{"formula": "atomic F adsorbed on α-quartz SiO2(0001) with 9.7 geminal silanols per nm²", "case": "coverage 0.70 per nm²", "xc": "r²SCAN+rVV10", "remark": "this method missed its lab check; a bond of the surface opens", "adsorption energy (negative if bound) [eV]": -1.04, "adsorption energy (against half a free F2 molecule) [eV]": -0.18}